decomposition of surface-bound RuO(CH2CHCHCH2) to surface-bound Ru(CH2CHCHCH2) and O on Ru(10-15) already carrying 8.9 O adatoms per nm², supercell area of 1.35 nm² by rev-vdW-DF2 (remark: the layer rearranges into a higher form than its reference, and a lower one may exist; the search may have missed a lower arrangement of the layer) => stretched Ru-O bond length in the TS geometry (bond breaking) 2.31 Å, modulus of the imaginary harmonic frequency of the transition structure on a rigid slab 158 1/cm, q_ads(TS), net Bader charge -0.49 e, E_ZPE(TS) − E_ZPE(IS) -0.04 eV